Al-doped Σ13 (431)[-111] symmetric tilt grain boundary in bcc Mo, on a Mo site at a distance of 3.5 Å from the grain boundary plane, 1 solute atom per 1.01 nm² of boundary
functional: r²SCAN
remark: this method missed its lab check
segregation energy ΔE<sub>seg</sub> from a bulk Mo substitutional site (negative if bound): 0.22 eV